## SiO2 on Si(111), Si atom (bonded to 3 O at 1.62 to 1.64 Å and 1 Si at 2.45 Å; 1.3 Å from the defect's centre; 6.1 Å into the amorphous SiO2 from the interface) at an O vacancy (charge 0; 5.6 Å into the amorphous SiO2 from the interface) in a stack
HSE06 ΔSCF results
remark: atoms' shifts narrowly missed their lab check; one small model of the interface; the frozen core made Si's shifts 12% too large in test molecules; includes this model's interface dipole
core-level Si 2p binding-energy shift (relative to the mean line inside the Si without the defect): 3.00 eV